Computed values

- the gas-phase reaction InCpMe2 → InCpMe + Me: a collision-limit estimate on ωB97M(2)//PBE0-D3(BJ) (remark: not checked against measurements) log10 of an upper bound on the high-pressure rate constant in s⁻¹ (200 °C) -8.9, log10 of an upper bound on the high-pressure rate constant in s⁻¹ (300 °C) -4.0, log10 of an upper bound on the high-pressure rate constant in s⁻¹ (400 °C) -0.6
- the reaction H2O* → OH* + H* on Ru(0001) precovered with 1.3 PhEt per nm², 1.59 nm² cell, PhEt: ethylbenzene: harmonic transition-state theory on rev-vdW-DF2 (remark: this method missed its lab check on clean surfaces' barriers) log10 of the forward rate constant in s⁻¹ (200 °C) 8.3, log10 of the forward rate constant in s⁻¹ (300 °C) 9.1, log10 of the forward rate constant in s⁻¹ (400 °C) 9.6, log10 of the backward rate constant in s⁻¹ (300 °C, per site at unit coverages) 4.6
- a rearranged form of bare β-Ga2O3(010), after replacing 2.9 O per nm² by S, 1.37 nm² cell: r²SCAN+rVV10 (remark: from a provisional projection) mean S-Ga ICOHP (added S bonded to 2 Ga) -6.47 eV, mean S-Ga bond order ICOBI (added S bonded to 2 Ga) 0.96
- H-covered diamond(111), reaction CH3(g) + H* → CH4(g) (abstraction by a radical) at a surface C atom, 0.88 nm² cell: r²SCAN+rVV10 Bader charge of the reacting H atom at the transition state 0.13 e
- InGaZnO4 in the amorphous phase, O atom (of a hydroxyl; neighbours Zn at 1.95 Å (which has 4 O), In at 2.11 Å (6 O), In at 2.41 Å (6 O); H at 0.979 Å; 0.98 Å from the defect) at interstitial H (charge +1; as a hydroxyl; nearest metals Zn at 2.3 Å, Zn at 2.5 Å, In at 2.5 Å, In at 2.6 Å and In at 2.8 Å): LAK with a full core hole on r²SCAN geometries (remark: such values missed their lab check; a learned potential made the glass) shift of the onset of the O K-edge absorption (relative to the same atom without the defect) 2.04 eV, shift of the centroid of the O K-edge absorption (relative to the same atom without the defect) 1.00 eV
- TiN(111) surface with a full O monolayer at bulk-continuation N sites, one in three O present as O-H, tricarbonyl(cycloheptatriene)molybdenum adsorbed, 0.93 nm² cell: transition-state theory on r²SCAN+rVV10 (remark: not checked against measurements) Arrhenius activation energy of molecular desorption (250 °C) 0.88 eV, log10 of the prefactor of molecular desorption in s⁻¹ (250 °C) 18.3, log10 of the rate constant of molecular desorption in s⁻¹ (150 °C) 7.8, log10 of the rate constant of molecular desorption in s⁻¹ (250 °C) 9.8, log10 of the rate constant of molecular desorption in s⁻¹ (350 °C) 11.1, log10 of the rate constant of molecular desorption in s⁻¹ (450 °C) 12.1
- amorphous In-Zn oxide (In:Zn = 1:3), O atom (neighbours Zn at 1.91 Å (which has 3 O), Zn at 2.06 Å (5 O), Zn at 2.13 Å (5 O), In at 2.16 Å (5 O)), defect-free, quenched sample 4, 1 eV broadening, energy scale calibrated to ZnO's measured peak: LAK with a full core hole on r²SCAN geometries (remark: not checked against measurements; a learned potential made the glass) peak cross-section of the O K-edge absorption (1st of 4 peaks) 0.91 Mb, peak cross-section of the O K-edge absorption (2nd of 4 peaks) 0.88 Mb, peak cross-section of the O K-edge absorption (3rd of 4 peaks) 0.79 Mb, peak cross-section of the O K-edge absorption (4th of 4 peaks) 0.40 Mb
- a-HfO2 surface, no adsorbates, etch step *HfBr3 + HBr(g) → *HfBr3-Br + H (on 1 O) (HBr splitting its H-Br bond; once the site has reacted with 3 HBr), 1.19 nm² cell: rev-vdW-DF2//r²SCAN+rVV10 (remark: not checked against measurements; one patch of a glass that a learned potential made) adsorption energy before reaction (negative if bound) -0.24 eV
- alpha-MoSi2 (space group I4/mmm), Mo_Si defect: r²SCAN (remark: not checked against measurements) relaxation volume 7.1 Å³, change in the total moment from the defect 1.1 μB, slope of the formation energy with tensile biaxial strain in the (001) plane -144 meV/%, slope of the formation energy with tensile strain under uniaxial stress along [100] -55 meV/%
- rock salt AlN with Cr on 8.33% of the cation sites, stress-free, one quasi-random Al44Cr4N48 cell: r²SCAN+rVV10 (remark: not checked against measurements; an electronic state is unsure) lattice constant a 4.046 Å
- SrHgSn (space group P63mc), r2SCAN structure: r²SCAN (remark: its Fermi surface is small, so slight doping could change this greatly) ballistic conductance per area (across the (0001) plane) 0.0396 ×10¹⁵ S/m², ballistic conductance per area (across the (10-10) plane) 0.0524 ×10¹⁵ S/m², ballistic conductance per area (across the (11-20) plane) 0.0521 ×10¹⁵ S/m², ballistic conductance per area (across the (10-11) plane) 0.0499 ×10¹⁵ S/m²
- single Ni atom on Se-deficient freestanding monolayer 1T-HfSe2, one Se atom removed from the top surface, where it lands from above, in a periodic sheet of 47 atoms: r²SCAN+rVV10 highest filled level relative to the vacuum (on the atom's side) -5.95 eV, lowest empty level relative to the vacuum (on the atom's side) -4.84 eV